DFT results

Sb_3 cluster on 1L-MoTe2, most favorable stacked or standing-up configuration / r2SCAN+rVV10 / minimum Sb-Sb interatomic distance in the cluster: 2.70 Å / d_min to surface Te: 3.84 Å / total Bader charge of the cluster: 0.02 e / cluster net spin magnetic moment from Hirshfeld analysis: 1.0 μ_B / cluster–support adhesion energy, E_adh (gas-phase cluster fixed in the adsorbed geometry as reference, positive for binding): 0.43 eV
cluster of 2 Sb atoms on the bare TaC(100) surface, most favorable stacked or standing-up configuration / r2SCAN+rVV10 / minimum Sb-Sb interatomic distance in the cluster: 2.60 Å / d_min to surface C: 2.95 Å / total Bader charge of the cluster: -0.34 e / cluster net spin magnetic moment from Hirshfeld analysis: 0.9 μ_B / cluster–support adhesion energy, E_adh (gas-phase cluster fixed in the adsorbed geometry as reference, positive for binding): 1.36 eV